Computed values

Crystal, Space group, System, Method, Result
hexagonal ScRhAs(101̄0) slab, "P6̄2m, hexagonal", terminated by Sc over As, DFT-r2SCAN, outward relaxation of surface Sc atoms relative to the slab center -0.15 Å
tetragonal Sr₃Sc₂O₆(0 0 1) slab, "I4/mmm, tetragonal", terminated by O over Sr, DFT-r2SCAN, outward relaxation of surface O atoms relative to the slab center -0.03 Å
SrZnV2O7, P21/c, "(10-1) surface, ending in O over ZnO and VO", DFT-r2SCAN, outward relaxation of surface O atoms relative to the slab center -0.05 Å
triclinic C₂₂H₁₈CuN₁₀O₁₄S₄(1 1̄ 0) slab, "P1̄, triclinic", "terminated by O over a half layer of O₂N₂H₂, H, C₂O and N", r²SCAN+rVV10, outward relaxation of surface O atoms relative to the slab center -0.06 Å
orthorhombic ErIrSi(0 0 1) slab, "Pnma, orthorhombic", terminated by Er over Si, DFT-r2SCAN, outward relaxation of surface Er atoms relative to the slab center -0.06 Å
β-MgPd₃(1 1 0) slab, "Pm3̄m, cubic", terminated by a half layer of Pd over MgPd, DFT-r2SCAN, outward relaxation of surface Pd atoms relative to the slab center -0.15 Å
orthorhombic MnFeAl₂(0 0 1) slab, "Pmmm, orthorhombic", terminated by a half layer of Mn over Al, DFT-r2SCAN, outward relaxation of surface Mn atoms relative to the slab center -0.12 Å
cubic BaY₂O₄ (barium yttrium oxide), "Fd3̄m, cubic", "(1 1 1) facet, terminated by a half layer of Y over Ba", DFT-r2SCAN, outward relaxation of surface Y atoms relative to the slab center -0.30 Å
orthorhombic YPt₂Si(1 0 0) slab, "Pnma, orthorhombic", terminated by Y over Si, DFT-r2SCAN, outward relaxation of surface Y atoms relative to the slab center -0.22 Å
rhombohedral GdAlO₃ (gadolinium aluminate), "R3̄c, rhombohedral", "(101̄4) facet, terminated by O over GdAlO", DFT-r2SCAN, outward relaxation of surface O atoms relative to the slab center -0.17 Å
trigonal Ni₂Ga₃(0001) slab, "P3̄m1, trigonal", terminated by Ga over Ni, DFT-r2SCAN, outward relaxation of surface Ga atoms relative to the slab center -0.03 Å
rhombohedral La₆SbO₁₂(101̄1) slab, "R3̄, rhombohedral", terminated by O over LaO, DFT-r2SCAN, outward relaxation of surface O atoms relative to the slab center 0.03 Å
rhombohedral InGeTe₃(101̄7) slab, "R3̄, rhombohedral", "terminated by Te over Te (out of GeTe), Ge (out of GeTe), In, Te and Te", r²SCAN+rVV10, outward relaxation of surface Te atoms relative to the slab center -0.15 Å
cubic ordered W₀.₂₅Mo₀.₇₅(1 1 0) slab, "Fm3̄m, cubic", terminated by WMo₃ over WMo₃, DFT-r2SCAN, outward relaxation of surface W atoms relative to the slab center -0.11 Å; outward relaxation of surface Mo atoms relative to the slab center -0.08 Å
LiSrP, P63/mmc, "(10-11) surface, ending in half a plane of Sr over Li", DFT-r2SCAN, outward relaxation of surface Sr atoms relative to the slab center -0.32 Å
monoclinic KVP₂S₇(0 0 1) slab, "C2, monoclinic", terminated by a half layer of K over S, DFT-r2SCAN, outward relaxation of surface K atoms relative to the slab center -0.72 Å